First-principles data

Calculations on LaYPd4Al2 (space group #187) with HISS yield a density of electronic states g(E) within roughly 0.2 eV on either side of the Fermi level of 0.412 states/eV per atom.
Calculations on Heusler HfRu2Sn with r2SCAN yield a density of electronic states g(E) within roughly 0.2 eV on either side of the Fermi level of 0.098 states/eV per atom, a Voigt–Reuss–Hill shear modulus of 122.8 GPa, a Hill Young's modulus EH of 310.5 GPa, an elastic tensor component C11 of 385.2 GPa, an elastic tensor component C12 of 137.1 GPa and an elastic tensor component C44 of 121.9 GPa.
Calculations on BaTiAs2 (space group #194) (+1.2% (0001) biaxial strain) with TM yield a density of electronic states g(E) within roughly 0.2 eV on either side of the Fermi level of 0.282 states/eV per atom, a strain energy per atom of 1.820 meV per atom and an average in-plane stress (tensile positive) of 1.034 GPa.
With r2SCAN+SOC, we obtain for Pd4Zn2InSn (space group #123) a density of electronic states g(E) within roughly 0.2 eV on either side of the Fermi level of 0.334 states/eV per atom.
With HSE06, we obtain for MgZrRu4 (space group F-43m) (+2% biaxial strain in the (001) plane) a density of electronic states g(E) within roughly 0.2 eV on either side of the Fermi level of 0.647 states/eV per atom, a strain energy per atom of 5.029 meV per atom and an average in-plane stress (tensile positive) of 2.778 GPa.
With HSEsol, we obtain for HfCu2 (space group #191) a density of electronic states g(E) within roughly 0.2 eV on either side of the Fermi level of 0.349 states/eV per atom and a mean carrier speed at the Fermi energy of 5.707 10⁵ m/s.
With SCAN, we obtain for VSb2 (space group #140) a density of electronic states g(E) within roughly 0.2 eV on either side of the Fermi level of 0.720 states/eV per atom.
With WC, we obtain for Nb6SbAl (space group #200) a density of electronic states g(E) within roughly 0.2 eV on either side of the Fermi level of 1.377 states/eV per atom.
With PBEsol, we obtain for TiAu2 (space group #139) (+2.4% axial strain along [100] at fixed cross-section) a density of electronic states g(E) within roughly 0.2 eV on either side of the Fermi level of 0.617 states/eV per atom, a mean carrier speed at the Fermi energy of 2.000 10⁵ m/s, a spin polarisation near the Fermi level of 32.04 %, a maximum spin magnetic moment on a single atom of 0.239 Bohr magnetons, a strain energy per atom of 5.212 meV per atom and a σ (uniaxial, tension positive) of 4.182 GPa.
With HSE06, we obtain for Pt3Cu2 (space group #166) (under 4 GPa) (remark: doubtful: the average over energy may be far from the value at the Fermi level itself, and can even change the other way) a density of electronic states g(E) within roughly 0.2 eV on either side of the Fermi level of 0.468 states/eV per atom.
With HSE03+SOC, we obtain for CoAgSn2 (space group #164) a density of electronic states g(E) within roughly 0.2 eV on either side of the Fermi level of 0.478 states/eV per atom and a mean carrier speed at the Fermi energy of 7.393 10⁵ m/s.
Calculations on alpha-Ta (-1% (111) biaxial strain) with HSE06 yield a density of electronic states g(E) within roughly 0.2 eV on either side of the Fermi level of 1.071 states/eV per atom, a mean carrier speed at the Fermi energy of 7.087 10⁵ m/s, a strain energy per atom of 3.267 meV per atom and an average in-plane stress (tensile positive) of -3.202 GPa.
With r2SCAN-L, we obtain for LaTiPt2Al (space group #119) (same cell size and shape as SrTiPt2Al) a density of electronic states g(E) within roughly 0.2 eV on either side of the Fermi level of 1.086 states/eV per atom.
With PBEsol, we obtain for PtPdPb4 (space group #123) a density of electronic states g(E) within roughly 0.2 eV on either side of the Fermi level of 0.514 states/eV per atom.
With MS2, we obtain for CaIrAs (space group P-6m2) a density of electronic states g(E) within roughly 0.2 eV on either side of the Fermi level of 0.609 states/eV per atom and a mean carrier speed at the Fermi energy of 5.349 10⁵ m/s.
Calculations on Ti2GaP (space group #166) with r2SCAN yield a density of electronic states g(E) within roughly 0.2 eV on either side of the Fermi level of 0.572 states/eV per atom, a mean carrier speed at the Fermi energy of 2.409 10⁵ m/s, a Drude plasma energy ħω_p averaged over directions of 2.430 eV, an ωp (basal plane) of 2.377 eV, an unscreened plasma frequency along c of 2.533 eV and a ρ × λ (directional average) of 22.03 10⁻¹⁶ Ω m².